DFT results

Within r2SCAN, a Zn atom (bonded to 5 O; to 4 O without the defect; 2.76 Å from the defect) at an O vacancy (charge +2; the missing O was bonded to 1 In, 1 Ga and 1 Zn; nearest metals In at 1.8 Å, Zn at 2.1 Å, Ga at 2.5 Å, Zn at 2.8 Å and Zn at 3.1 Å) in a-InGaZnO4 (low density, 5.24 g/cc) (remark: such values missed their lab check; a learned potential made the glass; includes a lasting rearrangement of the glass) is found to have a quadrupole coupling C_Q of ⁶⁷Zn of 21.2 MHz and a field-gradient asymmetry η of 0.29.